Computed values

atomic hydrogen adsorbed on molybdenum (110) with nitrogen preadsorbed at 6.8 atoms/nm², A = 1.75 nm² by rev-vdW-DF2 => minimum adsorbate–surface H–Mo distance 1.91 Å
(CH3)3CNH adsorbate on a Mo/Si-terminated (110) slab of tetragonal MoSi2 by rev-vdW-DF2 => minimum adsorbate–surface H–Mo distance 2.17 Å, minimum adsorbate–surface N–Si distance 1.84 Å, minimum adsorbate–surface N–Mo distance 2.42 Å, longest carbon-carbon bond length in the adsorbate 1.54 Å, r(C–N) within the adsorbate 1.52 Å